Simulation summary

crystal & symmetry & method & result \\
\hline
monoclinic POF & #4 & r2SCAN+rVV10 & mean electron effective mass 1.70 electron masses \\
monoclinic Y2CuFeO6 (yttrium copper iron oxide) & #14 & r2SCAN+U & hole mass (at 15° from the normal to the ab plane) 0.79 m_e; hole mass (along b) 1.3 m_e; hole mass (at 15° from a) 1.8 m_e \\
tetragonal Ba4Fe3MoO12 (barium iron molybdenum oxide) & #123 & r2SCAN+U & electron density of states mass 0.91 m_e; effective density of conduction states at 300 K 2.2e+19 per cm³; distance to the next conduction band of its spin 1.53 eV; distance to the conduction bottom of the other spin 1.04 eV; hole mass 0.87 m_e; hole density of states mass 1.5 m_e \\
Tl3La3HfSe8 & R-3m & r2SCAN+rVV10 & volume 32.2 Å³ per atom \\
monoclinic Ni6Al3Si (nickel aluminum silicide) & #11 & r²SCAN & states at the Fermi level per eV per atom of its element (Ni 3d) 0.58; states at the Fermi level per eV per atom of its element (Al 3p) 0.26; states at the Fermi level per eV per atom of its element (Si 3p) 0.27 \\
tetragonal intermetallic La3AuIn2 & #123 & r²SCAN & net spin moment (with spin-orbit coupling) 0.29 μB per formula unit \\
trigonal LiMnFeF6 (lithium manganese iron fluoride) & #150 & r2SCAN+U & nearest neighbours (Fe–F) 1.93 Å; nearest neighbours (Li–F) 1.99 Å; nearest neighbours (Mn–F) 2.08 Å \\
monoclinic Ca2Mn2O5 (calcium manganese oxide) & #8 & r2SCAN+U & net magnetic moment 0.89 μB per atom \\
monoclinic KNaCuP2O7 & #14 & r²SCAN & nearest neighbours (P–O) 1.49 Å; nearest neighbours (Cu–O) 1.93 Å; nearest neighbours (Na–O) 2.28 Å; nearest neighbours (K–O) 2.70 Å \\
tetragonal intermetallic Nb2VMo3 & #123 & r²SCAN & mean Bader charge (Nb) 0.55 e; mean Bader charge (V) 0.66 e; mean Bader charge (Mo) -0.59 e \\
triclinic Mo2Si4O7(PO4)4 & #2 & r2SCAN+U shifted to the HSE06 gap & refractive index at long wavelengths 1.67; electronic permittivity 2.77; refractive index at 589 nm 1.69; birefringence at long wavelengths 0.131; birefringence at 589 nm 0.148; Abbe number 32 \\
monoclinic RbCuTiSeS2 & #11 & r2SCAN shifted to the HSE06 gap & refractive index at long wavelengths 2.86; electronic permittivity 8.16; refractive index at 589 nm 3.54; birefringence at long wavelengths 0.705; birefringence at 589 nm 1.925; onset of direct absorption at 1 per μm 1.16 eV \\
tetragonal Fr2TlF4 (francium thallium fluoride) & #139 & r²SCAN & formation energy -2.46 eV per atom \\
hexagonal intermetallic La3Ir2In4 & #174 & r²SCAN & mean interband ε2 from 800 to 2500 nm 32 \\
tetragonal CrV3O10 (chromium vanadium oxide) & #115 & HSE & theoretical least direct gap 1.36 eV \\
monoclinic intermetallic La3Co2In3 & #12 & r²SCAN & elastic constant (C44) 46.8 GPa; elastic constant (C55) 6.4 GPa; elastic constant (C66) 35.8 GPa; elastic constant (C15) 12.7 GPa; elastic constant (C25) -7.4 GPa; elastic constant (C35) 1.4 GPa \\